## intermetallic Ti2V2W3 in R-3m, #166, (10-11) slab, d_slab = 7.5 Å
hybrid DFT (HSE06) results
remark: doubtful: it includes the strain energy of another functional's geometry
surface formation energy: 2.29 J m-2

## Sr8In2P (strontium indium phosphide) in P-1, #2, neutral Sr-site vacancy (7-fold site), 33-atom supercell, elemental reference states
DFT-PBEsol results
ΔEf: 1.53 eV

## BaMg2LaCo in P4/mmm, neutral La vacancy, 30-atom cell
WC results
density of electronic states g(E) within roughly 0.4 eV on either side of the Fermi level: 0.813 states/eV per atom

## VZn7 in Fm-3m, Mo substituting for V, 1 in 4
r²SCAN+rVV10 results
ΔE_sub: -0.06 eV

## intermetallic YZr11 in P6/mmm, #191, neutral Zr-site vacancy (next to 11 Zr), supercell size: 36 atoms, chemical potential limit: Zr-rich
r²SCAN+SOC results
remark: doubtful: it includes the strain energy of another functional's geometry
ΔEf: 1.17 eV

## MoSi2-type Ti2Pd in I4/mmm, Pt substituting for Pd, 20% Pt
r²SCAN+D3(BJ)-ATM results
density of electronic states g(E) within roughly 0.4 eV on either side of the Fermi level: 0.668 states/eV per atom

## yttrium hexaboride in Pm-3m, #221, Ba-for-Y substitution, sublattice concentration 1/4
rev-vdW-DF2 results
density of electronic states g(E) within roughly 0.4 eV on either side of the Fermi level: 0.114 states/eV per atom

## Cs2AuH5 (cesium gold hydride) in I4mm, #107, Ba-for-Cs substitution, sublattice concentration 1/8
DFT-PBEsol results
remark: doubtful: the moment doesn't fit the electron count, so bands are partly filled on this k-mesh
theoretical widest DOS gap near the Fermi level EF: 0.940 eV
theoretical HOMO-LUMO gap: 0.000 eV

## TlCl2Br in Cm, #8, freestanding sheet, 1-layer slab
HSE06+D3 results
remark: doubtful
VBM depth below vacuum: 8.36 eV

## Mg2TaN3 (magnesium tantalum nitride) in C2/m, #12, Mo-for-Ta substitution, sublattice concentration 1/6
optB86b-vdW results
remark: doubtful: it includes the strain energy of another functional's geometry
ΔE_sub: 2.87 eV

## GaSeS in P1, #1, neutral Se-site vacancy (2-fold site), 36-atom supercell
hybrid DFT (HSE06) results
theoretical widest DOS gap near the Fermi level EF: 1.564 eV
theoretical HOMO-LUMO gap: 1.564 eV

## CaCu2GeSe4 in I-42m, #121
DFT (r2SCAN) results
conduction-band effective mass: 0.18 mₑ